Calculated properties

| Crystal | Symmetry | System | Theory | Remark | Result |
|---|---|---|---|---|---|
| tetragonal Hf2TaPt9 | P4/mmm | Ti-on-Hf substitution, 1 out of 4 | MACE-MPA-0 (machine-learned potential) | - | energy of substitution 1.00 eV |
| AgSnBi | R-3m | (11-20) surface, 9.0 Å film | HSE06 | - | work function 4.45 eV |
| hcp Cu | P63/mmc | - | M11-L | - | DOS near E_F (about ±0.4 eV) 0.293 states/eV per atom |
| tetragonal Ba2ZnGa4Ge3 | P-4m2 | neutral Zn-on-Ge antisite defect (4-fold site), 30-atom supercell, elemental reference states | PBEsol | - | formation enthalpy 0.00 eV |
| rhombohedral Cd4SnS4Se | R3m | (11-20)-oriented surface, d_slab = 5.8 Å | r2SCAN | doubtful: the gap is so narrow that the bands may be crossed or inverted | calculated energy band gap 0.09 eV |
| trigonal ordered Cd0.25Zn0.75S0.625Se0.375 | P3m1 | neutral Se-on-S antisite defect (site 2 of 5), supercell size: 48 atoms | PBEsol | - | calculated largest spacing between adjacent energy levels near the Fermi level 0.810 eV; calculated energy separation between the highest filled and lowest empty states 0.810 eV |
| tetragonal BaFe2Se4 | I4/m | (101)-oriented surface, d_slab = 8.6 Å | PBEsol | not the ground state; doubtful | surface energy σ 0.71 J m⁻² |
| YPdNiIn | - | (110) film, about 9 Å thick, with Sn for the outermost In | HISS+SOC | - | work function 3.23 eV |